{"compound": "BaHAt", "space_group": "P4/nmm", "system": "(100)-oriented surface, thickness t = 11.8 Å", "method": "PBEsol", "specific surface energy [J m⁻²]": 0.4}
{"compound": "Ti3MoC4", "space_group": "I4/mmm", "method": "PET-OMat-S (machine-learned potential)", "remark": "without LO-TO splitting", "highest Γ-point phonon frequency [1/cm]": 632}
{"compound": "Sr4Pd5Zn3", "space_group": "P-6m2", "system": "neutral Ar interstitial, 36-atom cell", "method": "OFR2", "density of electronic states g(E) within roughly 0.4 eV on either side of the Fermi level [states/eV per atom]": 0.386}
{"compound": "Sc3VRu4", "space_group": "P4/mmm", "system": "(110)-oriented surface, thickness t = 10.9 Å", "method": "PBEsol", "density of electronic states g(E) within roughly 0.2 eV on either side of the Fermi level [states/eV per atom]": 0.677}
{"compound": "K4AuCuAs2", "space_group": "C2/m", "method": "PBEsol", "atomic volume [A^3/atom]": 28}
{"compound": "SrFeOsO6", "space_group": "P312", "method": "HSE06", "remark": "doubtful", "maximum atom-resolved spin moment [μB]": 2.316}
{"compound": "SrCo2Ga9", "space_group": "P6/mmm", "system": "substitutional Pd on the Co site, site fraction 1/4", "method": "PBEsol", "density of electronic states g(E) within roughly 0.4 eV on either side of the Fermi level [states/eV per atom]": 0.291}
{"compound": "Ga2Al2SbP3", "space_group": "Pm", "method": "SevenNet-0 (machine-learned potential)", "atomic volume [A^3/atom]": 23}
{"compound": "zinc-blende ZnTe", "system": "substitutional Nb on the Zn site, site fraction 1/16", "method": "PBEsol+DMFT", "largest paramagnetic-state d-shell local moment at long times [μB]": 2.630, "largest equal-time local magnetic moment of any d shell [μB]": 2.872}
{"compound": "Mg5Ag2Zn", "space_group": "Pbam", "method": "HSE12s", "density of electronic states g(E) within roughly 0.4 eV on either side of the Fermi level [states/eV per atom]": 0.258}
{"compound": "PdNi4", "space_group": "I4/m", "method": "HSE03", "magnetic moment per atom [μ_B/atom]": 0.7}
{"compound": "Cu10Sn3", "space_group": "P63/m", "system": "substitutional Ga on the Sn site, site fraction 1/6", "method": "HSE06", "remark": "doubtful: it includes the strain energy of another functional's geometry", "energy of substitution [eV]": -0.3}
{"compound": "NbRuN", "space_group": "P4/nmm", "method": "HSE06", "B0 [GPa]": 316}
{"compound": "U2Fe2Sn", "space_group": "P4/mbm", "system": "(100) surface, 3.6 Å film", "method": "SOGGA", "remark": "doubtful", "work function φ [eV]": 3.1}
{"compound": "2H-NbSe2", "system": "substitutional O on the Se site, site fraction 1/16", "method": "r2SCAN+D3(BJ)", "remark": "doubtful: the cells may differ in a second way, such as a distortion that only some of them made, so their differences needn't come from the stated change", "energy of substitution [eV]": -1.9}
{"compound": "Au2Sn3", "space_group": "P63/mmc", "system": "neutral vacant Sn site (4-fold site), 40-atom host supercell, Sn-rich regime", "method": "OFR2", "remark": "doubtful: it includes the strain energy of another functional's geometry", "E_f [eV]": 0.6}
{"compound": "Pd5AuIn3", "space_group": "P63/mcm", "system": "neutral Pd vacancy (11-fold site), 36-atom cell, from the pure elements", "method": "MACE-MPA-0 (machine-learned potential)", "E_f [eV]": 0.5}
{"compound": "Ag4Al3", "space_group": "Fmmm", "method": "r2SCAN", "atomic volume [A^3/atom]": 16}
{"compound": "In2Ga4As5Sb", "space_group": "Pm", "system": "substitutional Fe on the Ga site (site 1 of 4), site fraction 1/8", "method": "PBEsol", "remark": "doubtful: the moment doesn't fit the electron count, so bands are partly filled on this k-mesh", "total magnetization of the cell [μB]": 3.651, "maximum atom-resolved spin moment [μB]": 2.868}
{"compound": "FeCoNi3", "space_group": "P3m1", "method": "PBEsol", "a [angstrom]": 2.458, "c-axis length [angstrom]": 20.12}
{"compound": "Zn2Ga2Al3", "space_group": "C2/m", "system": "(100) surface, 17.1 Å film", "method": "r2SCAN", "work function φ [eV]": 4.3}
{"compound": "PtGe2", "space_group": "P-1", "system": "neutral Pt-on-Ge antisite (site 1 of 2), simulation box of 36 atoms", "method": "optB88-vdW", "density of electronic states g(E) within roughly 0.4 eV on either side of the Fermi level [states/eV per atom]": 0.404}
{"compound": "La8Ge5As", "space_group": "I-4", "system": "neutral vacant La site (site 1 of 2), 28-atom supercell, elemental reference states", "method": "BEEF-vdW", "remark": "doubtful: it includes the strain energy of another functional's geometry", "E_f [eV]": 2.5}
{"compound": "IrNi3", "space_group": "P4/mmm", "system": "(110) surface, 9.2 Å film", "method": "HISS", "calculated band gap Eg [eV]": 0.0}